Calculated properties

## La2InSi2 in Pbam, #55
r²SCAN results
mean atomic volume: 26 Å³ per atom

## Sc4AsS3 in R-3m, #166
r²SCAN results
mean atomic volume: 18 Å³ per atom